| formula | space group | case | method | result |
|---|---|---|---|---|
| AuPtSr4 | P4/mmm, No. 123 | Mössbauer hyperfine parameters of 197Au | r2SCAN | quadrupole splitting ΔE_Q of Au -0.23 mm/s; EFG tensor eigenvalue V_zz for Au -2.14 ×10²¹ V/m²; EFG asymmetry parameter η at the Au site 0.00 |
| V4CoAuC2 | P-6m2 | 197Au Mössbauer spectrum | r2SCAN | quadrupole splitting ΔE_Q of Au -1.83 mm/s; EFG tensor eigenvalue V_zz for Au -17.2 ×10²¹ V/m²; EFG asymmetry parameter η at the Au site 0.03 |
| Ag2Au2Sb | P4/mbm, No. 127 | Mössbauer hyperfine parameters of 197Au | r2SCAN | quadrupole splitting ΔE_Q of Au 0.62 mm/s; EFG tensor eigenvalue V_zz for Au 5.60 ×10²¹ V/m²; EFG asymmetry parameter η at the Au site 0.48 |
| Ca2Au2Bi | P4/mbm | 197Au Mössbauer spectrum | r2SCAN+rVV10 | quadrupole splitting ΔE_Q of Au 2.23 mm/s; EFG tensor eigenvalue V_zz for Au 19.2 ×10²¹ V/m²; EFG asymmetry parameter η at the Au site 0.78 |
| Ca2IrCuN | P4/mmm | 193Ir Mössbauer spectrum | r2SCAN | quadrupole splitting ΔE_Q of Ir -8.36 mm/s; EFG tensor eigenvalue V_zz for Ir -54.2 ×10²¹ V/m²; EFG asymmetry parameter η at the Ir site 0.00 |
| TiNiAu2 | Pmmn | 197Au Mössbauer spectrum | r2SCAN | quadrupole splitting ΔE_Q of Au -0.55 mm/s; EFG tensor eigenvalue V_zz for Au -4.86 ×10²¹ V/m²; EFG asymmetry parameter η at the Au site 0.67 |
| TaIrAu | Imm2 | 193Ir Mössbauer spectrum | r2SCAN | quadrupole splitting ΔE_Q of Ir -1.93 mm/s; EFG tensor eigenvalue V_zz for Ir -11.7 ×10²¹ V/m²; EFG asymmetry parameter η at the Ir site 0.63 |
| Au2Se | P4/nmm, No. 129 | Mössbauer hyperfine parameters of 197Au | r2SCAN+rVV10 | quadrupole splitting ΔE_Q of Au -3.20 mm/s; EFG tensor eigenvalue V_zz for Au -27.1 ×10²¹ V/m²; EFG asymmetry parameter η at the Au site 0.84 |
| CoGa4Ir2 | R-3m, No. 166 | Mössbauer hyperfine parameters of 193Ir | r2SCAN | quadrupole splitting ΔE_Q of Ir 0.32 mm/s; EFG tensor eigenvalue V_zz for Ir 2.07 ×10²¹ V/m²; EFG asymmetry parameter η at the Ir site 0.00 |
| C15 Ir2Sc | Fd-3m, No. 227 | Mössbauer hyperfine parameters of 193Ir | r2SCAN | quadrupole splitting ΔE_Q of Ir -3.48 mm/s; EFG tensor eigenvalue V_zz for Ir -22.6 ×10²¹ V/m²; EFG asymmetry parameter η at the Ir site 0.00 |
| LiIrPt2 | Cmmm | 193Ir Mössbauer spectrum | r2SCAN | quadrupole splitting ΔE_Q of Ir 0.86 mm/s; EFG tensor eigenvalue V_zz for Ir 5.43 ×10²¹ V/m²; EFG asymmetry parameter η at the Ir site 0.44 |
| AuMg6Sn | P4/mmm, No. 123 | Mössbauer hyperfine parameters of 197Au | r2SCAN | quadrupole splitting ΔE_Q of Au -0.62 mm/s; EFG tensor eigenvalue V_zz for Au -5.81 ×10²¹ V/m²; EFG asymmetry parameter η at the Au site 0.00 |